When an isolated sheet of Sn₂GeZnO₄ in Pm (2L) is calculated with optB88-vdW, the hole effective mass m_h* harmonically averaged over directions is 0.996 m₀.

When a (110)-oriented rock-salt YN surface (d_slab = 6.9 Å) is calculated with GGA-PBEsol, the specific surface energy is 2.19 J/m².

We ran GGA-PBEsol on the (001) surface of Fe2CoO3 in I4/mmm (19.0 Å film) (remark: doubtful) and found that its specific surface energy is 0.61 J/m².

We ran r2SCAN+rVV10 on a (010)-oriented Hg₃ZnSe₂Te₂ surface in Cm (d_slab = 4.4 Å) and found that its ionization potential is 5.42 eV.

When a (001)-oriented C54 TiSi₂ surface (d_slab = 10.6 Å) is calculated with GGA-PBEsol, the vacuum work function is 3.79 eV. In the lab, TiSi2 (Fddd) shows a work function of 3.95 eV.

We ran GGA-PBE on KTlCl₂ in P4/mmm and found that its direction-averaged optical dielectric constant is 3.239 and its mean long-wavelength refractive index is 1.800.

We ran GGA-PBE on a V_O× center (site 4 of 6) in Ga₃AlO₆ in Cm (periodic cell with 30 atoms) (remark: doubtful: the result may have an error that comes from the set-up or the analysis) and found that its average outward relaxation of the first-neighbor shell around the defect is -0.085 Å.

We ran GGA-PBE on PtPdSi₂ in Pmn2₁ and found that its V/N is 15.2 A^3/atom.

We ran r²SCAN on a Ga_Al center (3-fold site) in Ba₅Al₅Pb in P-6m2 (1-in-15 replacement) (remark: doubtful: the k-mesh, or the interpolation on it, may be too coarse) and found that its lattice parameter a is 6.093 Å and its length of lattice vector c is 11.17 Å.

When Co₄Cu₃ in P3m1 is calculated with LDA, the D(E) averaged from about 0.4 eV below to about 0.4 eV above E_F is 0.890 states/eV per atom, the near-E_F spin polarization is -41.30 % and the max. atomic spin moment m_s is 1.531 Bohr magnetons.

When an Ag_Si center in TiSiO₄ in I-4 (1-in-4 replacement) is calculated with vdW-DF-cx, the total spin magnetic moment of the cell is 1 Bohr magnetons and the max. atomic spin moment m_s is 0.168 Bohr magnetons.

We ran rSCAN on MgGa2P2 in P63/mmc and found that its D(E) averaged from about 0.4 eV below to about 0.4 eV above E_F is 0.051 states/eV per atom.

We ran GGA-PBE on Al₅PAs₂Sb₂ in Cm and found that its lattice parameter a is 13.76 Å, its b lattice parameter is 4.159 Å and its length of lattice vector c is 10.19 Å.

We ran PBE+D3(BJ) on an As_Al× center (site 2 of 2) in Al₂AsPO₈ in P222 (24-atom supercell, referenced to the pure elements) and found that its E_f is 5.98 eV.

When SrSi in Cmcm is calculated with GGA-PBE (remark: doubtful), the average electron speed at the Fermi level is 3.507 10⁵ m/s.

We ran r²SCAN on a slab model of the (100) surface of CaSi (around 11 angstroms thick, outermost calcium swapped out for barium) and found that its vacuum work function is 2.89 eV.

We ran rigid-ion Morse (force field) on Ca₃MgO₄ in Pm-3m and found that its V/N is 12.9 A^3/atom.

When the (010) surface of CdZn2SSe2 in Cm (4.1 Å film) is calculated with GGA-PBE, the specific surface energy is 0.24 J/m².

When ZnSnO₃ in C2/m is calculated with GGA-PBEsol, the shortest interatomic distance is 1.914 Å.

When a sheet of WMoTe3S is calculated with GGA-PBE, the mixing enthalpy ΔH_mix with respect to WMoTe₄ and WMoS₄ in the same 2D structure is -16.50 meV atom⁻¹.

We ran TPSS on an As_In× center (site 1 of 4) in In₈PAs₇ in R3 (32-atom supercell, referenced to the pure elements) (remark: doubtful: it includes the strain energy of another functional's geometry) and found that its E_f is 0.98 eV.

We ran HSE on a (0001)-oriented AgCu₃O₂ surface in R-3m (d_slab = 9.2 Å) and found that its computed E_gap is 2.10 eV.

We ran HSE on the (110) surface of AlSb in F-43m (13.2 Å film) and found that its computed E_gap is 1.32 eV. When bulk AlSb (zincblende, F-43m) is measured, the band gap is 1.65 eV.

When a (11-20)-oriented Al₂AsSb surface in R3m (d_slab = 6.2 Å) is calculated with revTPSS (remark: doubtful: the gap is so narrow that the bands may be crossed or inverted), the computed direct band gap is 0.097 eV.